First-principles data

We ran optB88-vdW on the La2RhPdGe4 (1 1 0) surface [Amm2, orthorhombic] (6.2 Å film) and found that its workfunction is 3.87 eV.